Calculated properties

We ran PBEsol on the titanium vanadium oxide Ti3VO8 (Cmmm) ((001)-plane biaxial strain: -1.2%) and found that its largest spin moment on one atom is 0.832 μB, its energy relative to the unstrained cell is 3.868 meV/atom and its mean in-plane stress, positive in tension is -4.671 GPa.

We ran PBEsol+D3 on LiAsI4 (C2/m) (remark: without LO-TO splitting) and found that its top optical phonon is 284 cm⁻¹.

We ran SevenNet-l3i5 (machine-learned potential) on SnSi4C5 (R3m) and found that its volume is 11.6 Å³ per atom.

We ran r2SCAN on Ga6AlP2As5 (R3m) (ε_[0001] = -2%, uniaxial) and found that its lattice constant a is 3.980 Å, its lattice constant c is 66.60 Å, its density is 4.809 g/cm³, its mean distance to the nearest neighbour is 2.397 Å, its shortest distance from As to its first shell of neighbours is 2.422 Å and its longest distance from As to its first shell of neighbours is 2.433 Å.

When Cs2ZnS2O6 (R-3m) is calculated with PBEsol, the volume is 16.5 Å³ per atom.

We ran PBEsol on Ta3Nb3CN2 (P3m1) ((0001)-plane biaxial strain: -0.75%) and found that its volume is 13.3 Å³ per atom.

We ran PET-OMAD-S (machine-learned potential) on the molybdenum nitride MoN (P6_3/mmc) ((0001)-plane biaxial strain: +1%) and found that its energy relative to the unstrained cell is 3.524 meV/atom and its mean in-plane stress, positive in tension is 5.685 GPa.

When the sodium nickel oxide Na2NiO2 (Immm) (ε_[100] = +1%, uniaxial) is calculated with PET-MAD-S 1.6 (machine-learned potential), the lowest optical phonon at the zone centre (negative if imaginary) is 145.9 cm⁻¹.

We ran PBE on the yttrium cobalt antimonide Y5Co2Sb (I4/mcm) and found that its energy of formation is -0.43 eV per atom.

We ran PBE+D3(BJ) on the lanthanum scandium telluride LaScTe3 (P3m1) and found that its elastic constant C33 is 33.67 GPa, its elastic constant C44 is 2.44 GPa and its Poisson's ratio (Hill average) is 0.412.

When rutile CrO2 (P42/mnm) (started as Pnnm) is calculated with PBEsol, the density of states within about 0.2 eV of the Fermi level is 0.256 states/eV per atom, the spin polarisation near the Fermi level is 100 %, the largest spin moment on one atom is 1.717 μB and the energy relative to the rutile structure is 0.000 meV/atom.

We ran PBE on the strontium copper indium oxide Sr2Cu3InO7 (Pmmm) (at a pressure of 8 GPa) and found that its lattice constant a is 3.604 Å, its lattice constant b is 3.839 Å, its lattice constant c is 11.23 Å, its density is 6.337 g/cm³, its mean distance to the nearest neighbour is 2.022 Å and its shortest distance from In to its first shell of neighbours is 2.296 Å.